{"compound": "tetragonal strontium iridium nitride (Sr₂IrN₂)", "space_group": "I4/mmm", "method": "vdW-DF-cx", "D(E) averaged from about 0.2 eV below to about 0.2 eV above E_F [states/eV per atom]": 0.666}
{"compound": "Sr2FeReO6", "space_group": "I4/m", "system": "(100) surface, 11.0 Å film", "method": "BLYP", "remark": "doubtful", "D(E) averaged from about 0.2 eV below to about 0.2 eV above E_F [states/eV per atom]": 0.252, "spin polarisation near the Fermi level [%]": -94.18, "maximum local spin moment [μ_B]": 3.448}
{"compound": "tetragonal intermetallic TaAu", "space_group": "P4/mmm", "system": "(110) face, film thickness 12.2 Å", "method": "DFT (PBEsol)", "D(E) averaged from about 0.2 eV below to about 0.2 eV above E_F [states/eV per atom]": 0.867}
{"compound": "intermetallic Co₂Ni₇", "system": "(112̄0) slab, ~8 Å slab cut parallel to {211} of the cubic parent structure, with Cu occupying the outermost Ni sites", "method": "DFT (PBEsol)", "D(E) averaged from about 0.2 eV below to about 0.2 eV above E_F [states/eV per atom]": 1.239, "spin polarisation near the Fermi level [%]": -71.05, "maximum local spin moment [μ_B]": 1.781}
{"compound": "monoclinic Mo₂AsS₂", "space_group": "P2₁/m", "system": "(010) face, film thickness 9.5 Å", "method": "r2SCAN+SOC", "D(E) averaged from about 0.2 eV below to about 0.2 eV above E_F [states/eV per atom]": 0.356}
{"compound": "monoclinic intermetallic Ag₄Al₃", "space_group": "Cm", "method": "HSE06 hybrid DFT", "D(E) averaged from about 0.2 eV below to about 0.2 eV above E_F [states/eV per atom]": 0.265}
{"compound": "Hf3Ni2Si4", "space_group": "C2/m", "method": "DFT (PBEsol)", "D(E) averaged from about 0.2 eV below to about 0.2 eV above E_F [states/eV per atom]": 0.327, "G_H [GPa]": 93.24, "Young's modulus (Voigt–Reuss–Hill average) [GPa]": 237.7, "Poisson's ratio (Hill)": 0.275, "polycrystalline longitudinal sound velocity [km/s]": 5.592, "isotropic aggregate V_S [km/s]": 3.118}
{"compound": "hexagonal intermetallic TaNiGa", "space_group": "P6̄2m", "system": "(101̄0) face, film thickness 5.4 Å", "method": "r2SCAN meta-GGA", "D(E) averaged from about 0.2 eV below to about 0.2 eV above E_F [states/eV per atom]": 0.941}
{"compound": "Mg2Rh6C", "space_group": "Fm-3m", "system": "(111) surface, 13.6 Å film", "method": "vdW-DF2", "D(E) averaged from about 0.2 eV below to about 0.2 eV above E_F [states/eV per atom]": 0.797}
{"compound": "tetragonal intermetallic NbIr₈", "space_group": "I4/mmm", "method": "DFT (PBEsol)", "D(E) averaged from about 0.2 eV below to about 0.2 eV above E_F [states/eV per atom]": 0.853}
{"compound": "tetragonal silver antimonide (Ag₈Sb)", "space_group": "I4/mmm", "system": "(100) face, film thickness 17.4 Å", "method": "SG4", "D(E) averaged from about 0.2 eV below to about 0.2 eV above E_F [states/eV per atom]": 0.324}
{"compound": "tetragonal yttrium zirconium germanide (YZrGe)", "space_group": "P4/nmm", "method": "r2SCAN+SOC", "D(E) averaged from about 0.2 eV below to about 0.2 eV above E_F [states/eV per atom]": 0.679}
{"compound": "tetragonal magnesium lanthanum palladium silicide (MgLaPdSi₂)", "space_group": "I4̄m2", "system": "(100) face, film thickness 12.5 Å", "method": "DFT (PBEsol)", "remark": "doubtful", "D(E) averaged from about 0.2 eV below to about 0.2 eV above E_F [states/eV per atom]": 0.358}
{"compound": "tetragonal intermetallic SrScPd₂Al", "space_group": "I4̄m2", "system": "(100) face, film thickness 6.4 Å", "method": "HSE06 hybrid DFT", "D(E) averaged from about 0.2 eV below to about 0.2 eV above E_F [states/eV per atom]": 0.523}
{"compound": "tetragonal Cu₂SiSe₄", "space_group": "I4̄2m", "system": "(101) face, film thickness 18.9 Å", "method": "DFT (PBEsol)", "D(E) averaged from about 0.2 eV below to about 0.2 eV above E_F [states/eV per atom]": 0.681}
{"compound": "intermetallic CoPt", "system": "(001) slab, thickness ≈ 7 Å, Ni substituted for the outermost Pt", "method": "DFT-LDA", "D(E) averaged from about 0.2 eV below to about 0.2 eV above E_F [states/eV per atom]": 1.748, "spin polarisation near the Fermi level [%]": -77.60, "maximum local spin moment [μ_B]": 1.646}
{"compound": "orthorhombic Si₂CGe", "space_group": "Fmm2", "method": "DFT (PBEsol)", "D(E) averaged from about 0.2 eV below to about 0.2 eV above E_F [states/eV per atom]": 0.076}
{"compound": "Ni5AsTe2", "space_group": "I4/mmm", "system": "sheet, 3 layers", "method": "rVV10", "D(E) averaged from about 0.2 eV below to about 0.2 eV above E_F [states/eV per atom]": 0.841}
{"compound": "tetragonal intermetallic Hf₅MoRu₄", "space_group": "P4/mmm", "system": "(101) face, film thickness 6.3 Å", "method": "DFT (PBEsol)", "D(E) averaged from about 0.2 eV below to about 0.2 eV above E_F [states/eV per atom]": 0.693}
{"compound": "monoclinic Sb₂AsSe₂", "space_group": "C2/m", "method": "PBEsol+D3(BJ)", "D(E) averaged from about 0.2 eV below to about 0.2 eV above E_F [states/eV per atom]": 0.033}
{"compound": "tetragonal intermetallic Pd₄AuZn₅", "space_group": "P4/mmm", "system": "(110) face, film thickness 8.1 Å", "method": "optB88-vdW", "remark": "doubtful", "D(E) averaged from about 0.2 eV below to about 0.2 eV above E_F [states/eV per atom]": 0.426}
{"compound": "tetragonal intermetallic FePdAl₂", "space_group": "P4/mmm", "system": "(110) face, film thickness 4.1 Å", "method": "DFT (PBEsol)", "D(E) averaged from about 0.2 eV below to about 0.2 eV above E_F [states/eV per atom]": 0.606, "spin polarisation near the Fermi level [%]": 1.73, "maximum local spin moment [μ_B]": 2.295}
{"compound": "orthorhombic hafnium nickel carbide (Hf₂NiC)", "space_group": "Cmcm", "system": "(001) face, film thickness 10.1 Å", "method": "BLYP", "D(E) averaged from about 0.2 eV below to about 0.2 eV above E_F [states/eV per atom]": 0.638}
{"compound": "cubic cobalt copper selenide (Co₄CuSe₈)", "space_group": "F4̄3m", "system": "(001) face, film thickness 14.6 Å", "method": "r2SCAN meta-GGA", "D(E) averaged from about 0.2 eV below to about 0.2 eV above E_F [states/eV per atom]": 0.499}